At the rev-vdW-DF2 level, gallium on the aluminum site (site 3 of 4) in tetragonal Ru$_4$Cu$_3$Al$_7$ [P4/mmm] (14.3% Ga) shows an average DOS within approximately ±0.4 eV of the Fermi level of 0.360 states/eV per atom.
According to r²SCAN, hexagonal V$_2$NAs(11-20) [P6$_3$/mmc] (7.6 Å film) has a specific surface energy of 1.55 J m-2.
According to PBEsol, rhombohedral BiGaO$_3$ [R-3] (remark: doubtful: it relaxed to a cell whose proportions differ from the given one's by over 8%) has a calculated minimum direct band gap of 3.058 eV.
According to PBEsol, antimony on the bismuth site in cubic Pd$_3$Bi$_2$S$_2$ [I2$_1$3] (1 in 8) has an average DOS within approximately ±0.4 eV of the Fermi level of 0.282 states/eV per atom.